DFT results

* silicon–zirconium neutral-atom pair in isolation, energies in the center-of-mass system, collision at zero impact parameter, lowest state found: scalar-relativistic CCSD(T) (remark: not checked against measurements) minimum interatomic separation R_min in a collision at 1 eV 1.798 angstrom, minimum interatomic separation R_min in a collision at 3 eV 1.710 angstrom, minimum interatomic separation R_min in a collision at 10 eV 1.528 angstrom, minimum interatomic separation R_min in a collision at 30 eV 1.298 angstrom, minimum interatomic separation R_min in a collision at 100 eV 1.024 angstrom, minimum interatomic separation R_min in a collision at 300 eV 0.755 angstrom
* argon–molybdenum neutral-atom pair in isolation, energies in the center-of-mass system, collision at zero impact parameter, lowest state found: scalar-relativistic r2SCAN (remark: not checked against measurements) minimum interatomic separation R_min in a collision at 1000 eV 0.557 angstrom, minimum interatomic separation R_min in a collision at 3000 eV 0.3809 angstrom
* titanium–iodine neutral-atom pair in isolation, energies in the center-of-mass system, collision at zero impact parameter, lowest state found: scalar-relativistic r2SCAN (remark: not checked against measurements) minimum interatomic separation R_min in a collision at 300 eV 0.871 angstrom, minimum interatomic separation R_min in a collision at 1000 eV 0.613 angstrom, minimum interatomic separation R_min in a collision at 3000 eV 0.4278 angstrom
* calcium–iodine neutral-atom pair in isolation, energies in the center-of-mass system, collision at zero impact parameter, lowest state found: scalar-relativistic ωB97M-V (remark: not checked against measurements) minimum interatomic separation R_min in a collision at 1 eV 2.114 angstrom, minimum interatomic separation R_min in a collision at 3 eV 2.014 angstrom, minimum interatomic separation R_min in a collision at 10 eV 1.800 angstrom, minimum interatomic separation R_min in a collision at 30 eV 1.514 angstrom, minimum interatomic separation R_min in a collision at 100 eV 1.172 angstrom, minimum interatomic separation R_min in a collision at 300 eV 0.873 angstrom
* chromium–bismuth neutral-atom pair in isolation, energies in the center-of-mass system, collision at zero impact parameter, lowest state found: scalar-relativistic Hartree-Fock (remark: not checked against measurements) minimum interatomic separation R_min in a collision at 300 eV 0.910 angstrom, minimum interatomic separation R_min in a collision at 1000 eV 0.661 angstrom, minimum interatomic separation R_min in a collision at 3000 eV 0.4758 angstrom
* arsenic–barium neutral-atom pair in isolation, energies in the center-of-mass system, collision at zero impact parameter, lowest state found: scalar-relativistic MP2 (remark: not checked against measurements) minimum interatomic separation R_min in a collision at 1 eV 2.151 angstrom, minimum interatomic separation R_min in a collision at 3 eV 2.017 angstrom, minimum interatomic separation R_min in a collision at 100 eV 1.203 angstrom, minimum interatomic separation R_min in a collision at 300 eV 0.926 angstrom
* neon–osmium neutral-atom pair in isolation, energies in the center-of-mass system, collision at zero impact parameter, lowest state found: scalar-relativistic LDA (remark: not checked against measurements) minimum interatomic separation R_min in a collision at 300 eV 0.723 angstrom, minimum interatomic separation R_min in a collision at 1000 eV 0.517 angstrom, minimum interatomic separation R_min in a collision at 3000 eV 0.3539 angstrom
* nickel–cadmium neutral-atom pair in isolation, energies in the center-of-mass system, collision at zero impact parameter, lowest state found: scalar-relativistic PBE0 (remark: not checked against measurements) minimum interatomic separation R_min in a collision at 1000 eV 0.613 angstrom, minimum interatomic separation R_min in a collision at 3000 eV 0.442 angstrom